Computed values

The initial uptake of Hf(NO3)4 with no inhibitor on wurtzite CoO(0001) with 5.7 bridging OH per nm², modelling native cobalt oxide, versus amorphous SiO2 with 4.1 OH per nm² (precursor pressure of 10 Pa) was studied in transition-state theory on rev-vdW-DF2//r2SCAN+rVV10 (no better than guessing on published processes) (remark: this method missed its lab check on sticking probabilities; first steps on ideal surfaces, not a film's selectivity; one patch of a glass that a learned potential made; the slab has a lower form; this approach missed its lab check on selectivity; this method nearly closes the oxide's gap; uptake on oxidised Co may be too high), where its log10 of the uptake rate on oxidised Co over that on SiO2 at 150 °C equals 4.7, its log10 of the uptake rate on oxidised Co over that on SiO2 at 250 °C equals 5.0 and its log10 of the uptake rate on oxidised Co over that on SiO2 at 350 °C equals 5.2.